Q: What does DFT-r2SCAN give for the B_i (q = 0) defect in AlAu2Y3 (P4/mmm) (24-atom cell)?
A: The N(E) within ~0.4 eV of EF is 0.525 states/eV per atom.

Task: estimate the DFT-r2SCAN result for the Se_As defect (4-fold site) in As3Cd2KZn2 (R-3m) (1 in 12).
Answer: unit-cell edge length a 4.299 Å, unit-cell parameter c 36.85 Å, doped-site bond distance d_avg, averaged over the 4 nearest neighbours 2.698 Å and ΔV_atom/V_atom 0.441 %